Simulation summary

La2Pd3ZnSn4 (space group C222) by BEEF-vdW → density of states within about 0.4 eV of the Fermi level 0.487 states/eV per atom
beta-Nb2C (space group P-31m, No. 162) by DFT-HSE06 → density of states within about 0.4 eV of the Fermi level 0.305 states/eV per atom
Hf5Si4 (space group P-31m), neutral Si vacancy (8-fold site), 54-atom cell by rMS-RPBEl → density of states within about 0.4 eV of the Fermi level 0.459 states/eV per atom
Pt2FeNi2Si2 (space group C2/m, No. 12) by r2SCAN+rVV10 → density of states within about 0.4 eV of the Fermi level 0.518 states/eV per atom, spin polarisation near the Fermi level -26.83 %, largest spin moment on one atom 2.763 μB
Ru4Rh3Co5 (space group P3m1), Pt substituting for Co (site 5 of 5), 6.67% Pt by DFT-PBEsol → density of states within about 0.4 eV of the Fermi level 1.186 states/eV per atom, spin polarisation near the Fermi level -0.21 %, net spin moment of the cell 19.84 μB, largest spin moment on one atom 1.731 μB
LaAg3Al (space group I4mm, No. 107), Ge at the Al position, 1 in every 5 substituted by DFT-PBEsol → density of states within about 0.4 eV of the Fermi level 0.649 states/eV per atom
V4C3 (space group Cmmm), neutral C vacancy (site 2 of 2), 28-atom cell by HISS → density of states within about 0.4 eV of the Fermi level 0.458 states/eV per atom
NbMo2Pt4Al4 (space group Cm), neutral Mo vacancy (next to 6 Al and 6 Pt), 33-atom cell by HSEsol (remark: doubtful: the average over energy may be far from the value at the Fermi level itself, and can even change the other way) → density of states within about 0.4 eV of the Fermi level 0.340 states/eV per atom
Pt3In7 (space group Im-3m) by DFT-PBEsol → density of states within about 0.4 eV of the Fermi level 0.246 states/eV per atom
Zr4IrGa (space group P4/mcc, No. 124) by optB86b-vdW → density of states within about 0.4 eV of the Fermi level 1.218 states/eV per atom
Ba2IrGaN (space group P4/mmm, No. 123), Sr at the Ba position, 1 in every 12 substituted by DFT-PBEsol → density of states within about 0.4 eV of the Fermi level 0.569 states/eV per atom
Ti2SbTe2 (space group R-3m) by rVV10 → density of states within about 0.4 eV of the Fermi level 0.880 states/eV per atom
D019 Ti3Sn (space group P6_3/mmc, No. 194), Pt at the Sn position, dopant: Pt, 5.56% by r2SCAN+SOC (remark: doubtful: the average over energy may be far from the value at the Fermi level itself, and can even change the other way) → density of states within about 0.4 eV of the Fermi level 1.095 states/eV per atom
SrAuZn3 (space group I4mm, No. 107), neutral Au monovacancy, 25-site supercell by DFT-r2SCAN → density of states within about 0.4 eV of the Fermi level 0.468 states/eV per atom
PdBiS (space group P2_13, No. 198), neutral Pd on the S site, 24-site supercell by vdW-DF2 → density of states within about 0.4 eV of the Fermi level 0.401 states/eV per atom
Ta2PtAl3 (space group R-3m) by vdW-DF3-opt1 → density of states within about 0.4 eV of the Fermi level 0.481 states/eV per atom
PdAl2 (space group Fm-3m) by r2SCAN+D3(BJ)-ATM → density of states within about 0.4 eV of the Fermi level 0.376 states/eV per atom
Ca2Rh3Pt (space group R-3m, No. 166), Sr at the Ca position, 1 in every 8 substituted by DFT-PBEsol → density of states within about 0.4 eV of the Fermi level 0.855 states/eV per atom
Ag3Cu4 (space group R3), neutral Cu vacancy (site 2 of 2), 28-atom cell by DFT-HSE06 → density of states within about 0.4 eV of the Fermi level 0.232 states/eV per atom
HfZrCGe (space group P-6m2, No. 187) by DFT (LDA) → density of states within about 0.4 eV of the Fermi level 0.363 states/eV per atom
orthorhombic CaVO3 (space group Pnma, No. 62) by GAM → density of states within about 0.4 eV of the Fermi level 0.445 states/eV per atom
MgHf2C (space group P6_3/mmc, No. 194), neutral Mg monovacancy, 32-site supercell by TM → density of states within about 0.4 eV of the Fermi level 0.639 states/eV per atom
Ag2CuSbS4 (space group I-42m, No. 121), Cl at the S position, 1 in every 16 substituted by r2SCAN+SOC → density of states within about 0.4 eV of the Fermi level 0.324 states/eV per atom
Nb2RuPd5 (space group Pbam, No. 55), neutral O interstitial defect, 32-site supercell by DFT-r2SCAN → density of states within about 0.4 eV of the Fermi level 0.454 states/eV per atom